| Formula | Symmetry | System | experimental value | Method | Remark | Result |
|---|---|---|---|---|---|---|
| rhombohedral CuAgCo2 | R-3m, rhombohedral | - | - | HSE06 hybrid DFT | doubtful: it includes the strain energy of another functional's geometry | formation energy 0.21 eV/atom |
| scheelite-type MoCaO4 | - | - | formation enthalpy = -369.5 kcal/mol (298 K) | DFT (PBEsol) | - | formation energy -2.61 eV/atom |
| monoclinic Ba2N2At | C2/c, monoclinic | (010) surface, 8.8 Å slab | - | r2SCAN meta-GGA | - | mean distance to the nearest neighbour 2.285 Å; distance between the film's outermost nuclei 7.594 Å; shortest distance between two atoms 1.234 Å |
| rhombohedral AlCu6 | R-3m, rhombohedral | (0001) surface, 14.3 Å slab | - | WC | - | density of states within about 0.2 eV of the Fermi level 0.336 states/eV per atom |
| trigonal Hf2ScB6 | P-31m, trigonal | - | - | r2SCAN meta-GGA | - | density of states within about 0.4 eV of the Fermi level 0.163 states/eV per atom |
| monoclinic Hg3Cd2S2Te3 | Cm, monoclinic | - | - | Stillinger-Weber (force field) | - | volume 29.9 Å³/atom |
| tetragonal PtMoTi2 | P4/mmm, tetragonal | - | - | HSE06 hybrid DFT | - | volume 15.5 Å³/atom |
| L12 Ag3Au | Pm-3m, cubic | - | - | HISS | - | volume 17.6 Å³/atom |
| monoclinic Au6La | C2/c, monoclinic | La_Au (q = 0) (site 2 of 3), 28 atoms/cell | - | r2SCAN meta-GGA | - | density of states within about 0.4 eV of the Fermi level 0.364 states/eV per atom |
| orthorhombic NiRu4 | Immm, orthorhombic | (010) surface, 7.4 Å slab | - | DFT (PBEsol) | - | surface energy 3.26 J/m2 |
| hexagonal Pd2PtY3Mg3 | P-62m, hexagonal | (10-10) surface, 19.0 Å slab | - | r²SCAN+SOC | - | density of states within about 0.2 eV of the Fermi level 0.737 states/eV per atom |
| orthorhombic Al2InNP2 | Imm2, orthorhombic | V_In (q = 0), 30 atoms/cell | - | DFT (PBEsol) | doubtful | net spin moment of the cell 0.144 μB; largest spin moment on one atom 0.033 μB |
| Cs4Rb4ZnHgBi4 | C2/m | - | - | HSE06 hybrid DFT | - | mean distance from Hg to its 2 nearest neighbours 2.745 Å; mean distance from Zn to its 2 nearest neighbours 2.580 Å |
| TiNaCs2Cl6 | - | (110) slab, around 11 angstroms thick, outermost chlorine swapped out for fluorine | - | DFT (PBEsol) | - | mean distance to the nearest neighbour 2.548 Å; height between the outermost atoms 9.587 Å; distance from a replaced site to the nearest atom of the rest of the film 1.830 Å |
| orthorhombic Al2SSe2 | Imm2, orthorhombic | (100) surface, 11.4 Å slab | - | HSE06 hybrid DFT | - | mean distance to the nearest neighbour 2.258 Å; distance between the film's outermost nuclei 11.23 Å; shortest distance between two atoms 2.171 Å |
| Sn5STe4 | C2/m | neutral Sn vacancy (site 3 of 3), 30-atom cell, from the pure elements | - | DFT (PBEsol) | - | formation energy 0.77 eV |
| Hf2TiGeO8 | P2/m | neutral Ti-on-Hf antisite, 24-atom cell, from the pure elements | - | DFT (PBEsol) | - | formation energy 1.09 eV |
| B2 InY | - | - | - | r²SCAN+D3(BJ)-ATM+SOC | - | density of states within about 0.4 eV of the Fermi level 0.522 states/eV per atom |
| Li2AgMnCl6 | P1 | Se substituting for Cl (site 5 of 6), 5.56% Se | - | DFT (PBEsol) | - | calculated gap between filled and empty levels 0.000 eV |
| Ge2Bi2S5 | P-3m1 | - | - | HSE06 hybrid DFT | - | electron effective mass 0.23 m_e |
| rhombohedral GaIn3Ba2O8 | R-3m, rhombohedral | - | - | PBEsol+D3 | - | electron effective mass 0.28 m_e |
| MnTiBa2Se6 | - | (10-10) slab, around 12 angstroms thick, outermost selenium swapped out for tellurium | - | HISS | - | magnetic moment 0.30 μB/atom |
| tetragonal SnPd3 | I4/mmm, tetragonal | (100) surface, 4.1 Å slab | - | HSEsol | doubtful: it includes the strain energy of another functional's geometry | surface energy 1.54 J/m2 |
| orthorhombic TiSi2C3 | Imm2, orthorhombic | (100) surface, 9.4 Å slab | - | r2SCAN meta-GGA | - | surface energy 2.31 J/m2 |